| Compound | Space group | System | Method | Valence band maximum below the vacuum level [eV] |
|---|---|---|---|---|
| AgCuCl2 (11-20) surface | P3m1, no. 156 | film 5.9 angstroms in thickness | DFT-PBEsol | 5.64 |
| SnSSe | P2/m, no. 10 | sheet, number of layers: 1 | DFT (LDA) | 6.49 |